First-principles data

* ZB indium arsenide, Mo incorporated on the In sublattice, net charge: +1, number of unpaired electrons: 2: r2SCAN Mo off-site displacement Δr 0.00 angstrom